Simulation summary

When a Ta-for-Hf substitution in HfO$_2$ (space group #29) (charge -1, spin 1, about C1 symmetry, nucleus: Ta with 7 O at 2.12 to 2.31 Å, part of the defect and with the most spin) is calculated with HSE (remark: transition-metal guests' couplings missed their lab check; much of the isotropic part may be the PAW potential's error; the PAW potential made test molecules' isotropic parts too large; the electron may be partly the host's own; the orbital term is left out, and may be large; the isotropic part lacks core polarization; in a test radical the isotropic part was over 25% off the all-electron value), the isotropic ¹⁸¹Ta hyperfine coupling a is -461 MHz.